crystal  symmetry  theory  result
Cu₂HfBr₆  No. 148  r2SCAN+rVV10  ab-plane hole mass 1.1 m0; hole effective mass along the c axis 43 m0
meyerhofferite (CaB₃O₃(OH)₅·H₂O)  -  r2SCAN+rVV10  hole effective mass mh* at 23° to the [110] axis 16 m0; hole effective mass mh* at 11° to the [011] axis 20 m0; hole effective mass mh* at 9° to the [11̄1] axis 40 m0
Ba2PrWO6  C2/m  r2SCAN+U  effective mass of holes at 7° to the c-axis 2.1 m0; b-axis hole mass mh,b 2.3 m0; hole mass 7° off the bc-plane normal 15 m0
CaScH₅  No. 15  r2SCAN meta-GGA  mh* normal to the bc plane 0.59 m0; b-axis hole mass mh,b 0.87 m0; hole effective mass along the c axis 0.99 m0